Q: What does r²SCAN+SOC give for a (100)-oriented surface of tetragonal Cu₂SrAs₂ (space group P4/nmm) (t_film = 10.6 Å)?
A: The work function φ is 3.92 eV.

Task: estimate the PBEsol result for the (010) surface of CaScNi2Al4 (space group Amm2) (4.0 Å film).
Answer: work function φ 3.59 eV

Task: estimate the HSE06 result for a (110) film of Cu₂RhMg₃ (approx. thickness 9 Å, In instead of the outermost Mg).
Answer: work function φ 4.43 eV

Q: What does r²SCAN+rVV10 give for the (100) surface of CoSi (space group Pnma) (7.9 Å film)?
A: The work function φ is 4.98 eV.
When CoSi (P213) is measured, the work function is 4.87 eV (polycrystal).

Q: What does r²SCAN give for a (100)-oriented surface of tetragonal BiAg₂BaAs (space group P4/nmm) (t_film = 7.0 Å)?
A: The work function φ is 4.17 eV.

Q: What does OFR2 give for a (10-11) film of Zr₃O₂ (approx. thickness 12 Å, Hf instead of the outermost Zr)?
A: The work function φ is 3.05 eV.

Task: estimate the r²SCAN+rVV10 result for a (101̄0)-oriented surface of trigonal NiPd₂Sb₆ (space group P3̄1m) (t_film = 11.4 Å).
Answer: work function φ 4.74 eV

Q: What does HSE06 give for a (100)-oriented surface of tetragonal Co₂HfB₂ (space group I4/mmm) (t_film = 6.8 Å)?
A: The work function φ is 4.64 eV.

Q: What does r²SCAN give for a (100)-oriented surface of orthorhombic Sn₂Al₂La₃ (space group Immm) (t_film = 6.6 Å)?
A: The work function φ is 3.46 eV.

Task: estimate the HSE06 result for a (110)-oriented surface of orthorhombic PtCoFe₂B₂ (space group Fmm2) (t_film = 3.7 Å).
Answer: work function φ 4.46 eV

Task: estimate the HISS+SOC result for a (010) film of GaIrYLa (≈10-Å-thick layer, indices in the ordered crystal's lattice basis).
Answer: work function φ 2.90 eV

Q: What does PBEsol give for a (110)-oriented surface of tetragonal In₄MgSr₅ (space group P4/mmm) (t_film = 11.4 Å)?
A: The work function φ is 2.91 eV.

Task: estimate the r²SCAN result for the (100) surface of arsenopyrite-type RhP2 (space group P21/c) (5.3 Å film).
Answer: work function φ 5.11 eV

Task: estimate the LDA result for a (100)-oriented surface of tetragonal Cu₃SbTe₄ (space group I4̄2m) (t_film = 12.1 Å).
Answer: work function φ 5.04 eV

Q: What does LDA give for the (101) surface of Y3Ag2In (space group P4/mmm) (10.3 Å film)?
A: The work function φ is 3.70 eV.

Q: What does PBEsol give for a (001)-oriented surface of monoclinic Sc₂YTe₄ (space group C2/m) (t_film = 19.2 Å)?
A: The work function φ is 4.75 eV.

Task: estimate the SG4 result for a (101̄0)-oriented surface of hexagonal Pt₂Si₃ (space group P6₃/mmc) (t_film = 6.8 Å).
Answer: work function φ 4.75 eV

Q: What does r²SCAN give for a (001)-oriented surface of orthorhombic IrTaSi (space group Pnma) (t_film = 3.6 Å)?
A: The work function φ is 4.22 eV.

Q: What does BEEF-vdW give for a (001)-oriented surface of D011 nickel trialuminide (t_film = 4.8 Å) (remark: doubtful)?
A: The work function φ is 4.50 eV.

Q: What does HSE06 give for a (0001)-oriented surface of rhombohedral Zn₄AgAu₂ (space group R3̄m) (t_film = 20.7 Å)?
A: The work function φ is 4.07 eV.

Q: What does LDA give for a (100) film of CuYbSb₂ (approx. thickness 13 Å, Lu instead of the outermost Yb)?
A: The work function φ is 4.39 eV.

Task: estimate the HISS result for a (101) film of Au₃Zr₂Mg (approximately 12 Å in thickness, {301}-oriented in the parent tetragonal frame, mercury in place of the outermost gold).
Answer: work function φ 3.81 eV

Q: What does r²SCAN give for the (10-10) surface of BaY2S3 (space group P-3m1) (3.4 Å film)?
A: The work function φ is 3.74 eV.

Task: estimate the r²SCAN result for the (100) surface of Nb2S (space group C2/m) (20.4 Å film).
Answer: work function φ 3.93 eV

Q: What does PBEsol give for a (010)-oriented surface of monoclinic La₆PSb₅ (space group C2/m) (t_film = 20.3 Å)?
A: The work function φ is 3.81 eV.

Task: estimate the optB88-vdW result for a (110)-oriented surface of monoclinic Ti₃Se₄ (space group C2/m) (t_film = 6.7 Å).
Answer: work function φ 4.92 eV

Task: estimate the HSE06 result for a (101̄0)-oriented surface of hexagonal Ga₆Au₃Sr₂ (space group P6̄2m) (t_film = 6.8 Å).
Answer: work function φ 3.33 eV

Task: estimate the mBEEF result for a (110)-oriented surface of tetragonal MoNb₄ (space group I4/m) (t_film = 10.3 Å).
Answer: work function φ 3.66 eV

Task: estimate the HSE06 result for a (110)-oriented surface of cubic Zn₂PtZr (space group F4̄3m) (t_film = 4.5 Å).
Answer: work function φ 4.05 eV

Task: estimate the vdW-DF2 result for a (110)-oriented surface of tetragonal Ag₈Rh (space group I4/mmm) (t_film = 12.0 Å).
Answer: work function φ 4.77 eV

Q: What does r²SCAN+SOC give for a (100)-oriented surface of tetragonal NbTaHf (space group I4mm) (t_film = 6.7 Å)?
A: The work function φ is 3.46 eV.

Task: estimate the r²SCAN result for a (100)-oriented surface of tetragonal CuHfGe₂ (space group P4/nmm) (t_film = 5.6 Å).
Answer: work function φ 4.41 eV